Simulation summary

When 4H-SiC, doped with 10^18.3 cm⁻³ Al, grown at 2030 °C with anion share 1 and 10^−1 bar of hydrogen is calculated with VASP (PBEsol) (remark: hydrogen from H2 or its compound with the anion, whichever gives it the lower chemical potential), the log10 of the hole concentration in cm⁻³ is 17.67, the acceptor level E$_A$ is 0.160 eV, the log10 of the compensating charge concentration in cm⁻³ is 14.42 and the supersaturation Δμ is -1.52 eV.
When SrRh2 in P63/mmc is calculated with DFT-r2SCAN, the net magnetization is 0.0 μ_B/atom.
We ran r²SCAN+rVV10 on the (010) surface of CsBaInSe3 in Cmcm and found that its ionisation energy is 3.6 eV.
When the Pd-Tl-Pb-Bi compound PdTlPbBi in Cmc2$_1$ is calculated with r²SCAN+rVV10, the net magnetization is 0.0 μ_B/atom.
When K-doped (10^17.5 cm⁻³) SnS alloyed with 50% SnSe and grown at 470 °C with an anion share of 0.9 is calculated with HSE (33% exact exchange) with charged-cell correction, the acceptor level E$_A$ is 0.00328 eV.
We ran DFT-r2SCAN on Pd$_4$Tb$_8$CaBa$_3$O$_{20}$ in Fdd2 and found that its formation energy is -3.0 eV per atom.
We ran DFT-r2SCAN on SrTiF$_6$ (strontium titanium fluoride) in R-3m and found that its net magnetization is 0.0 μ_B/atom.
When chalcopyrite BeSiN$_2$ is calculated with DFT-r2SCAN, the bulk modulus B$_0$ is 238 GPa.